First-principles data

RPBE gives a B(i) center in elemental iron (Im-3m) (FM, p(B2H6) = p(H2) = 1 bar, compound formation neglected) (remark: this method missed its lab check on heats of solution) a log10 of the equilibrium concentration of dissolved B in atoms per host atom at 100 °C of -3.7.
PBEsol on rescaled r2SCAN geometries predicts that a B(i) center in elemental tantalum (P42/mnm) (P_B2H6 = P_H2 = 1 bar, solid solution only, compounds not considered) (remark: the same calculation in r2SCAN missed its lab check on heats of solution; beyond the dilute limit, so only a formal value) has a log10 of the equilibrium concentration of dissolved B in atoms per host atom at 100 °C of 11.3, a log10 of the equilibrium concentration of dissolved B in atoms per host atom at 400 °C of 8.3 and a log10 of the equilibrium concentration of dissolved B in atoms per host atom at 800 °C of 7.1.